DFT results

4H-carborundum (P63mc) ((0001) biaxial strain, ε = +4.5%) was studied in GW (G0W0 from PBEsol), where its calculated electronic band gap equals 2.60 eV. When unstrained SiC (4H, P63mc) is measured, the band gap is 3.23 eV (approximate).